Calculated properties

α-cristobalite SiO2(101) with 4.9 single silanols per nm², band of the bend of CH bonded to two C and Hf (mixed with the C-C stretch of CH bonded to two C and Hf; the 2nd highest in wavenumber of 5 such; 2 modes per cell) at the reacting site after the step O-Hf(C5H5)(NMe2)(OH)* + H2O → O-Hf(C5H5)(OH)2* + HNMe2 (earlier: HfCp(NMe2)3 binds at O-H and loses NMe2 as HNMe2, then H2O replaces the grafted group's NMe2 with OH, releasing HNMe2), 1.6 nm² cell by DFT (PBEsol) (remark: such values missed their lab check in r2SCAN+rVV10; the product may have lower forms) -> harmonic band position averaged over modes with intensities as weights 1047 cm^-1
β-Si₃N₄(0001) covered with NH₂ (6.0 nm⁻²) and NH (6.0 nm⁻²), band of the wag of NH2 bonded to Hf and Si (mixed with the twist of NH2 bonded to Hf and Si; the highest in wavenumber of 4 such; one mode per cell) at the reacting site after the step N-H* + HfBr4 → N-HfBr3* + HBr, 1.5 nm² supercell by r2SCAN+rVV10 (remark: such values missed their lab check in r2SCAN+rVV10; the product may have lower forms) -> harmonic vibrational frequency 1076 cm^-1
p(2×2) asymmetric-dimer phase of bare Si(100), band of the C-C stretch of CH bonded to two C and Hf (mixed with the bend of CH bonded to two C and Hf; the higher in wavenumber of 2 such; 2 modes per cell) at the reacting site after the step HfCp(NMe2)3 → Hf(C5H5)(NMe2)2* + NMe2*, 1.2 nm² supercell by rev-vdW-DF2 (remark: the product may have lower forms) -> harmonic band position averaged over modes with intensities as weights 1359 cm^-1
o-HfO₂ (space group Pca2₁), nitrogen at the oxygen position next to silicon at the hafnium position, charge -1, at a 4-fold site of O, C1 symmetry, local vibrational mode: the 3rd highest of 3 by HSE06 at r2SCAN's lattice (remark: its lab check passed, but had no case like this; the structure may be metastable in r2SCAN; may lie within the host's longitudinal optical band) -> harmonic frequency 808 cm^-1
2H-MoS₂ (space group P6₃/mmc), selenium at the sulfur position next to a hydrogen interstitial defect, 2H polytype, at the measured lattice, charge 0, C1 symmetry, local vibrational mode: the 2nd highest of 3, a bend or wag of H across its bond to S by DFT (r2SCAN) -> harmonic frequency 635 cm^-1, harmonic LVM frequency with S-34 replacing one S-32 atom located 1.40 Å from the defect's H atom 634 cm^-1
zinc-blende CdTe, chlorine at the tellurium position next to a hydrogen interstitial defect, charge 0, Cs symmetry, local vibrational mode: the 3rd highest of 4, a bend or wag of H across its bonds to Cd and Cd by HSE06 at r2SCAN's lattice -> harmonic vibrational frequency (64-site supercell, single k-point) 443 cm^-1
hydroxyl-terminated hexagonal La₂O₃(0001) with a surface OH density of 10.0 nm⁻², band of the antisymmetric La-O stretch of O bonded to Hf and three La (one mode per cell) at the reacting site after the step O-H* + O-HfCl3* → (O)2HfCl2* + HCl (earlier: HfCl4 binds at O-H and loses Cl as HCl), 1.2 nm² supercell by DFT (PBEsol) (remark: such values missed their lab check in r2SCAN+rVV10; one of several forms of this termination; the product may have lower forms) -> harmonic vibrational frequency 480 cm^-1
amorphous InGaZnO₄ with a surface OH density of 6.9 nm⁻², band of the antisymmetric deformation of CH3 bonded to C (mixed with the scissor of CH2 bonded to C and N; 4 modes per cell) at the reacting site before the step O-SiH2(NEt2)* + H2O → O-SiH2(OH)* + HNEt2 (earlier: SiH2(NEt2)2 binds at O-H and loses NEt2 as HNEt2), 1.2 nm² supercell by rev-vdW-DF2 (remark: such values missed their lab check in r2SCAN+rVV10; one small patch, and a learned potential made the glass) -> harmonic band position averaged over modes with intensities as weights 1433 cm^-1
wurtzite AlN (space group P63mc), Be on Al's site next to Si on Al's site, charge 0, C1 symmetry, local vibrational mode: the 2nd highest of 2, mostly of atoms other than the defect's Si and Be, in a phonon gap by HSE06 at r2SCAN's lattice (remark: its lab check passed, but had no case like this) -> harmonic frequency 591 cm^-1
alpha-SnO (space group P4/nmm), In on Sn's site next to N on O's site, charge 0, Cs symmetry, local vibrational mode: the 2nd highest of 2 by PBEsol at r2SCAN's lattice (remark: its lab check passed, but had no case like this) -> harmonic frequency 553 cm^-1
zincite (ZnO), copper at the zinc position next to silicon at the zinc position, charge +2, C1 symmetry, local vibrational mode: the 2nd highest of 4 by DFT (r2SCAN) (remark: its lab check passed, but had no case like this) -> harmonic frequency 818 cm^-1, ω_harm (defect ²⁸Si → ³⁰Si) 806 cm^-1
(2×2)-O/Ru(0001), 0.25 ML in hcp hollow sites, band of the antisymmetric C-H stretch of CH3 bonded to N (the highest in wavenumber of 3 such; 9 modes per cell) at the reacting site after the step Hf(NMe2)4 → Hf(NMe2)3* + NMe2*, 1.0 nm² supercell by r2SCAN+rVV10 (remark: such values missed their lab check in r2SCAN+rVV10; the product may have lower forms) -> harmonic band position averaged over modes with intensities as weights 3059 cm^-1, anharmonic wavenumber ν̃_anh (Morse approximation) 2927 cm^-1, vibrational wavenumber in the harmonic approximation with hydrogen exchanged for deuterium 2264 cm^-1
4H-SiC(0001) slab with one OH adsorbed on every first-layer Si atom, band of the torsion of OH bonded to Si (mixed with the motion of the slab's own bonds; 2 modes per cell) at the reacting site before the step O-H* + MoO2Cl2 → O-MoO2Cl* + HCl, 1.0 nm² supercell by r2SCAN+rVV10 (remark: an idealized termination; less sure, as it couples to atoms that were held) -> harmonic band position averaged over modes with intensities as weights 613 cm^-1
theta-Al₂O₃ (space group C2/m), nitrogen at the oxygen position next to an aluminum vacancy, charge +4, at a 3-fold site of O, Cs symmetry, local vibrational mode: the highest of 3 by PBEsol at r2SCAN's lattice (remark: its lab check passed, but had no case like this; the structure may be metastable in r2SCAN) -> harmonic vibrational frequency (100-site supercell, single k-point) 1408 cm^-1
bare Ir(111), band of the in-plane vibration of H bonded to three Ir (the highest in wavenumber of 3 such; 2 modes per cell) at the reacting site after the step SiH3* → SiH2* + H* (earlier: SiH4 dissociates at its bond to H), 1.0 nm² cell by r2SCAN+rVV10 (remark: such values missed their lab check in r2SCAN+rVV10; one H had left the Si atom beforehand, which the equation doesn't show; the product may have lower forms) -> harmonic band position averaged over modes with intensities as weights 634 cm^-1, vibrational wavenumber in the harmonic approximation with hydrogen exchanged for deuterium 449 cm^-1
(2×1)-O on Mo(110), 0.5 ML, threefold hollow adsorption, band of the O-H stretch of OH bonded to three Mo (one mode per cell) at the reacting site after the step H2O → OH* + H* (H2O dissociates at a bond to H), 1.1 nm² supercell by DFT (PBEsol) (remark: such values missed their lab check in r2SCAN+rVV10; the product may have lower forms) -> harmonic vibrational frequency 3572 cm^-1
Ge(100)-(2×1), with one SH and one H on each dimer, and every SH on the same side of the row, band of the S-H stretch of SH bonded to Ge (one mode per cell), 1.3 nm² cell by rev-vdW-DF2 -> harmonic vibrational frequency 2541 cm^-1
wurtzite GaN (space group P63mc), Cd on Ga's site next to Si on Ga's site, charge 0, C1 symmetry, local vibrational mode: the highest of 10 found about its light atoms, mainly a stretch of N-Si by DFT (r2SCAN) (remark: the defect has a further local mode, which wasn't calculated) -> harmonic frequency 862 cm^-1, ω_harm (defect ²⁸Si → ³⁰Si) 855 cm^-1, harmonic vibrational frequency with one ¹⁴N atom 1.73 Å from the defect's Si replaced by ¹⁵N 842 cm^-1
Cu2O (space group Pn-3m), Cl on O's site next to N on O's site, charge 0, Cs symmetry, local vibrational mode: the highest of 2 found about its light atoms by DFT (r2SCAN) (remark: its lab check passed, but had no case like this; the structure may be metastable in r2SCAN) -> harmonic frequency 711 cm^-1
monoclinic ZrO₂ (space group P2₁/c), nitrogen at the oxygen position next to titanium at the zirconium position, charge +2, at a 3-fold site of O, C1 symmetry, local vibrational mode: the only one, mainly a stretch of O-N by HSE06 at r2SCAN's lattice (remark: its lab check passed, but had no case like this) -> harmonic frequency 1077 cm^-1
rutile SnO2 (space group P42/mnm), N on O's site next to Zn on Sn's site, charge +2, C1 symmetry, local vibrational mode: the 2nd highest of 2 found about its light atoms, an asymmetric O-N-O stretch by PBEsol at r2SCAN's lattice (remark: its lab check passed, but had no case like this) -> harmonic frequency 844 cm^-1
uncovered InP(110), band of the In-Cl stretch of Cl bonded to In (one mode per cell) at the reacting site after the step HfCl4 → HfCl3* + Cl*, 1.5 nm² supercell by rev-vdW-DF2 (remark: the product may have lower forms) -> harmonic vibrational frequency 304 cm^-1
bare Ta(110), band of the skeletal bend at CH bonded to two C and two Ta (mixed with the skeletal bend at Ta bonded to two C and 10 Ta; the higher in wavenumber of 2 such; one mode per cell) at the reacting site after the step RuCp2 → Ru(C5H5)* + C5H5*, 1.2 nm² cell by r2SCAN+rVV10 (remark: such values missed their lab check in r2SCAN+rVV10; the product may have lower forms) -> harmonic vibrational frequency 685 cm^-1, vibrational wavenumber in the harmonic approximation with hydrogen exchanged for deuterium 676 cm^-1
bixbyite In₂O₃ (space group Ia-3), nitrogen at the oxygen position next to titanium at the indium position, charge +3, C1 symmetry, local vibrational mode: the highest of 2 found about its light atoms, mainly a stretch of O-N by DFT (r2SCAN) (remark: its lab check passed, but had no case like this) -> harmonic frequency 1068 cm^-1, harmonic vibrational frequency with the defect's ¹⁴N replaced by ¹⁵N 1049 cm^-1, ¹⁸O-labelled mode wavenumber in the harmonic approximation (label replacing one ¹⁶O at 1.36 Å from the N of the defect) 1040 cm^-1
zinc-blende GaAs (space group F-43m), antisite arsenic on the gallium sublattice next to boron at the gallium position, charge +2, Cs symmetry, local vibrational mode: the highest of 3 by PBEsol at r2SCAN's lattice -> harmonic vibrational frequency (64-site supercell, single k-point) 536 cm^-1